Computed values

compound & symmetry & system & functional & remark & result \\
\hline
HfO$_2$ (hafnium oxide) & Pca2$_1$ & $\mathrm{Lu_{Hf}}$, charge 0, spin 1/2, about C1 symmetry, nucleus: O with 3 Hf at 2.12 to 2.24 Å and 1 O at 2.34 Å, with the most spin & DD-PBE0 on HSE06 geometries & a lower, rearranged state exists; the defect's images may have set the spin's place; the electron may be partly the host's own & isotropic ¹⁷O hyperfine coupling a -48.4 MHz; axial ¹⁷O hyperfine coupling b (A∥ = a + 2b) -81.2 MHz; quadrupole coupling eQVzz/h of ¹⁷O -7.80 MHz; net spin on the atom (in its Voronoi cell) 0.509 electrons \\
HfZrO4 & Pc & Al on Hf's site next to interstitial H, polar orthorhombic phase, Hf and Zr in alternate (001) planes, charge +1, spin 1/2, about C1 symmetry, nucleus: O with 2 Zr at 2.13 to 2.33 Å and 2 Hf at 2.17 to 2.22 Å, 2.75 Å from the atom with the most spin & r2SCAN on HSE06 geometries & a lower, rearranged state exists; in a test radical the isotropic part was over 25% off the all-electron value & isotropic ¹⁷O hyperfine coupling a -4.79 MHz; axial ¹⁷O hyperfine coupling b (A∥ = a + 2b) -4.13 MHz \\
corundum (alumina) & - & $\mathrm{Si_{Al}}$-$\mathrm{C_{Al}}$, charge -1, spin 1/2, about C1 symmetry, nucleus: O with 1 C at 1.41 Å and 2 Al at 1.83 to 2.10 Å, 1.41 Å from the atom with the most spin & PBEsol on HSE06 geometries & - & isotropic ¹⁷O hyperfine coupling a -13.2 MHz; axial ¹⁷O hyperfine coupling b (A∥ = a + 2b) -14.2 MHz; quadrupole coupling eQVzz/h of ¹⁷O -7.67 MHz; net spin on the atom (in its Voronoi cell) 0.080 electrons \\
beta-gallium oxide & - & $\mathrm{Sn_{Ga}}$-$\mathrm{Fe_{Ga}}$, charge +1, spin 5/2, on the Ga site with 6 O at a mean 2.00 Å and the Ga site with 6 O at a mean 2.00 Å, about C1 symmetry, nucleus: O with 2 Ga at 1.84 to 1.95 Å and 1 Fe at 1.93 Å, 1.93 Å from the atom with the most spin & r2SCAN on HSE06 geometries & in a test radical the isotropic part was over 25% off the all-electron value & isotropic ¹⁷O hyperfine coupling a -15.9 MHz; axial ¹⁷O hyperfine coupling b (A∥ = a + 2b) -2.58 MHz \\